{"compound": "ordered In₀.₇₅Al₀.₂₅As", "space_group": "P4̄3m", "system": "gallium substitutional on aluminum (Ga_Al), ordered phase of the alloy, optimal growth conditions for incorporation, chemical potentials of -0.16 eV (Ga) and -0.49 eV (Al) relative to their elemental references", "method": "r2SCAN+rVV10 with HSE06 band edges", "remark": "not checked against measurements", "formation energy in the 0 charge state with the Fermi level at the valence band maximum [eV]": 0.06, "formation energy (E_F = E_g/2) [eV]": 0.06}
{"compound": "rhombohedral lanthanum aluminium oxide", "system": "tin substitutional on aluminum (Sn_Al), at the chemical-potential limit giving the lowest formation energy, Δμ(Sn) = 0 eV, Δμ(Al) = -4.17 eV (elemental references)", "method": "r2SCAN with HSE06 band edges", "remark": "not checked against measurements", "formation energy in the +1 charge state with the Fermi level at the valence band maximum [eV]": -1.85, "formation energy (E_F = E_g/2) [eV]": 0.81}
{"compound": "trigonal tellurium", "system": "substitutional selenium (Se_Te), at the chemical-potential limit giving the lowest formation energy, Δμ(Se) = -0.06 eV, Δμ(Te) = 0 eV (elemental references)", "method": "r2SCAN+rVV10 with HSE06 band edges", "remark": "an unsure finite-size correction; not checked against measurements", "formation energy in the 0 charge state with the Fermi level at the valence band maximum [eV]": 0.07, "formation energy (E_F = E_g/2) [eV]": 0.07}
{"compound": "α-calcium difluoride", "system": "interstitial ruthenium atom (Ruᵢ), μ_i = μ_i(pure element) for every species", "method": "hybrid DFT (HSE06)", "remark": "a lower state may be missing; a hybrid suits this metal reservoir poorly; not checked against measurements", "formation energy in the 0 charge state with the Fermi level at the valence band maximum [eV]": 7.62, "formation energy in the -1 charge state with the Fermi level at the valence band maximum [eV]": 15.86, "formation energy in the -2 charge state with the Fermi level at the valence band maximum [eV]": 24.09, "formation energy in the -3 charge state with the Fermi level at the valence band maximum [eV]": 33.30}